Calculated properties

With r2SCAN+rVV10, we obtain for the reaction N-H* + BCl3 → N-BCl2* + HCl on a-Si3N4 with an areal density of 4.3 per nm² for NH2 and 4.3 per nm² for NH (lateral cell area: 1.16 nm²) (remark: its edge-sharing tetrahedra may be unusually reactive; one patch of a glass that a learned potential made; the slab has a lower form) a B–N bond length of the newly formed bond in the product of 1.38 Å.